Computed values

SiO2 in the α-cristobalite phase with 4.9 Cl atoms per nm² on its (101) facet, recoil ejection of O from the surface, PKA: O with 2 O–Si bonds to the surface, depth from topmost atom: 1.87 Å, E_PKA = 11.28 eV, direction: outward normal, cell: 1.63 nm², temperature: 0 K, one trajectory
functional: r2SCAN molecular dynamics
outward normal displacement of O at t = 90.35 fs: 3.51 Å
outward normal displacement of O at t = 117.35 fs: 4.04 Å
outward normal displacement of O at t = 141.35 fs: 4.50 Å

initially bare TiN(100), then modified (N replaced by O: 5.6 per nm²), recoil ejection of O from the surface, PKA: O with 5 O–Ti bonds to the surface, depth from topmost atom: 0.16 Å, E_PKA = 9.549 eV, direction: outward normal, cell: 0.71 nm², temperature: 0 K, one trajectory
functional: r2SCAN molecular dynamics
outward normal displacement of O at t = 49.33 fs: 3.56 Å
outward normal displacement of O at t = 59.49 fs: 4.01 Å

bare m-ZrO2(-111) surface, recoil ejection of O from the surface, PKA: O with 3 O–Zr bonds to the surface, depth from topmost atom: 0.45 Å, E_PKA = 10.53 eV, direction: outward normal, cell: 1.33 nm², temperature: 0 K, one trajectory
functional: r2SCAN molecular dynamics
outward normal displacement of O at t = 56.19 fs: 3.53 Å
outward normal displacement of O at t = 70.68 fs: 4.04 Å